Crystal, Space group, Method, Remark, Mixing energy relative to Cd2Hg2Se3Te and Cd2Hg2S3Te in the Pm structure [meV/atom]
Cd2Hg2SeS2Te, "Pm, monoclinic", r2SCAN+D3(BJ), doubtful: it includes the strain energy of another functional's geometry, -0.291